Simulation summary

[r²SCAN+rVV10] SbAs2P (Pm): electrons per atom (filled shells, As 4p) = 3.2, band centre from the Fermi level (filled shells, As 4p) = -4.07 eV, electrons per atom (filled shells, P 3p) = 3.5, band centre from the Fermi level (filled shells, P 3p) = -3.86 eV
[r²SCAN+rVV10] SrLa2SbN (P4/mmm): electrons per atom (filled shells, Sb 5p) = 4.0, band centre from the Fermi level (filled shells, Sb 5p) = -3.03 eV, electrons per atom (filled shells, N 2p) = 4.1, band centre from the Fermi level (filled shells, N 2p) = -3.25 eV
[r²SCAN] K2SiH5F (I4mm): electrons per atom (filled shells, F 2p) = 5.7, band centre from the valence band top (filled shells, F 2p) = -5.13 eV
[r²SCAN] Ni15CuSb4 (P4/mmm): electrons per atom (filled shells, Sb 5p) = 3.5, band centre from the Fermi level (filled shells, Sb 5p) = -5.50 eV